Computed values

Sr2Ga3 (Cmcm), (001) surface, 10.8 Å film by r2SCAN+D3(BJ) → calculated band gap Eg 0.00 eV
Ba2ZnCdO2S2 (Cm, monoclinic) by LDA → calculated band gap Eg 1.98 eV
Li2RhGa (F-43m, cubic) by LAK → calculated band gap Eg 0.00 eV
Pb4SnSe5 (C2/m, monoclinic), (100) face, d_slab = 12.4 Å by HSE06 → calculated band gap Eg 1.20 eV
K3OBr (P4/mbm, tetragonal) by HISS → calculated band gap Eg 2.77 eV
La3ScO6 (Amm2, orthorhombic), (010) face, d_slab = 14.0 Å by r2SCAN+D3(BJ) (remark: doubtful: the cell's symmetry or starting geometry may have kept it from a lower structure) → calculated band gap Eg 3.28 eV
NiAs-type IrSn (P6_3/mmc, hexagonal) by PBEsol → calculated band gap Eg 0.00 eV
Au2Ag2SnBi (I4mm, tetragonal) by PBEsol → calculated band gap Eg 0.00 eV
V4Co3Os (Im-3m, cubic) by r2SCAN → calculated band gap Eg 0.00 eV
SrYAuSe3 (P2_1/m, monoclinic) by HSE06 → calculated band gap Eg 1.20 eV
In2Ga4P3As3 (P1, triclinic) by PBEsol → calculated band gap Eg 0.16 eV
Pt5In (Cmmm, orthorhombic), (010) face, d_slab = 17.9 Å by HSE06 → calculated band gap Eg 0.00 eV
Cd3HgMg2O6 (P1, triclinic) by revTPSS → calculated band gap Eg 0.49 eV
Ti5CN4 (I4/mmm, tetragonal), (110) face, d_slab = 8.4 Å by HSE12s → calculated band gap Eg 0.00 eV
Ta5Mo2 (I4/mmm, tetragonal), (001) face, d_slab = 11.4 Å by HSEsol → calculated band gap Eg 0.00 eV
Zr2Sn (I4/mcm, tetragonal) by HISS → calculated band gap Eg 0.00 eV
Y3PSb2 (I4/mmm, tetragonal), (100) face, d_slab = 4.2 Å by HSE06 → calculated band gap Eg 1.02 eV
Hf3TaRh2 (P4/mmm), (110) surface, 4.6 Å film by optB88-vdW → calculated band gap Eg 0.00 eV
SnPtO4 (I4_1md, tetragonal), (110) face, d_slab = 4.6 Å by r2SCAN+rVV10 → calculated band gap Eg 0.85 eV
Ga2Al3O8 (C2/m, monoclinic), (100) face, d_slab = 9.0 Å by HISS → calculated band gap Eg 0.00 eV
Bi4TeSe5 (Cm) by HSE06+D3(BJ) → calculated band gap Eg 0.66 eV
CaTi2WO8 (C2/m) by HSE06 → calculated band gap Eg 3.54 eV
NbPd, (101) thin film, approximately 9 Å thick, {111} in cubic notation by HSEsol → calculated band gap Eg 0.00 eV
ErVO4 (I41/a), (001) surface, 8.3 Å film by HSE06 (remark: doubtful) → calculated band gap Eg 4.23 eV